Computed values

Crystal	Case	Method	Remark	Harmonic vibrational wavenumber ν̃ [cm⁻¹]	Morse-estimated fundamental ν_01 [cm⁻¹]	Harmonic frequency with H replaced by D [cm⁻¹]
hydroxylated (101) face of α-cristobalite SiO2 with 4.9 OH nm⁻² present as single silanols	band of the symmetric C-H stretch of CH2 bonded to two C (one mode per cell) at the reacting site before the step O-Ru(EtCp)* + N2H4 → O-Ru(NHNH2)* + EtCpH (earlier: Ru(EtCp)(dmpd) binds at O-H and loses dmpd as Hdmpd; dmpd = 2,4-dimethylpentadienyl), 1.6 nm² per periodic cell	r2SCAN+rVV10	such values missed their lab check in r2SCAN+rVV10	2990	2861	2178